Calculated properties

Within DFT (PBE), CoRh4Al5 [#83] (pressure: 20 GPa) is found to have a volume of 12.1 Å³/atom.
MgCdZn2O4 [#156] was studied in SevenNet-l3i5 (machine-learned potential), where its bulk modulus equals 114 GPa.
Within PET-OMAD-S+D3(BJ) (machine-learned potential), berndtite (SnS2) [#164] ((0001)-plane biaxial strain: -0.8%) is found to have a volume of 20.9 Å³/atom.
Mg2GeSiO6 [#146] (shear strain of +4.5% between the [11-20] and [0001] directions) was studied in DFT (PBE), where its energy relative to the unstrained cell equals 5.194 meV/atom and its shear stress equals 3.846 GPa.
TaWMo [#42] ((001)-plane biaxial strain: +3%) was studied in EAM (force field), where its volume equals 16.9 Å³/atom.
Ti4VCN4 [#160] ((0001)-plane biaxial strain: -0.75%) was studied in DFT-LDA, where its density of states within about 0.2 eV of the Fermi level equals 0.439 states/eV per atom, its energy relative to the unstrained cell equals 2.072 meV/atom and its mean in-plane stress, positive in tension equals -4.853 GPa.
InAlPAs [#156] (-2.4% biaxial (0001) strain at constant perpendicular cell length) was studied in revPBE+D3(BJ), where its energy relative to the unstrained cell equals 15.06 meV/atom and its mean in-plane stress, positive in tension equals -4.484 GPa.
Zr2N2S [#164] (+2.4% biaxial (11-20) strain at constant perpendicular cell length) was studied in DFT (PBEsol), where its hole mass (harmonic mean over directions) equals 0.424 m_e, its energy relative to the unstrained cell equals 17.70 meV/atom and its mean in-plane stress, positive in tension equals 8.109 GPa.
Within MACE-MPA-0 (machine-learned potential), AuGaO2 [R-3m] is found to have a volume of 12.6 Å³/atom.
WSSe [#187] ((0001)-plane biaxial strain: -2.4%) was studied in PET-MAD-S 1.6+D3(BJ) (machine-learned potential), where its energy relative to the unstrained cell equals 18.77 meV/atom and its mean in-plane stress, positive in tension equals -6.665 GPa.
Within HSE06@PBE, ordered Ga0.625Al0.375Se [#156] ((0001)-plane biaxial strain: +1%) is found to have a theoretical band gap of 1.64 eV.
Within DFT (r2SCAN), LiPd2FeO4 [#129] is found to have a net moment of 0.00 μB/atom.
Within DFT-LDA, Sn2SSe [R-3m] (on the lattice of Pb2SSe) is found to have a lowest optical phonon at the zone centre (negative if imaginary) of -61.83 cm⁻¹.
Within MACE-MPA-0+D3(BJ) (machine-learned potential), BiSbTe2 [#156] (-3.6% biaxial (0001) strain at constant perpendicular cell length) is found to have a lowest optical phonon at the zone centre (negative if imaginary) of 24.78 cm⁻¹.
Within DFT (PBEsol), ordered Sc0.75Al0.25N [#166] (remark: doubtful: the gap is so narrow that the bands may be crossed or inverted) is found to have a theoretical band gap of 0.12 eV.
BiSb5Te6 [#156] ((0001)-plane biaxial strain: +0.8%) was studied in PBE+D3(BJ), where its lattice constant a equals 4.352 Å, its lattice constant c equals 23.23 Å, its density equals 6.901 g/cm³, its mean distance to the nearest neighbour equals 3.040 Å, its shortest distance from Te to its first shell of neighbours equals 3.019 Å and its longest distance from Te to its first shell of neighbours equals 3.401 Å.